Formula	System	Method	Remark	QCC C_Q for Zn-67 [MHz]
amorphous InGaZnO4 cooled from the melt at 270 K/ps	Zn atom (bonded to 4 O at 1.92 to 2.19 Å), defect-free, quenched sample 3	LAK on r2SCAN geometries	such values missed their lab check; a learned potential made the glass	29.3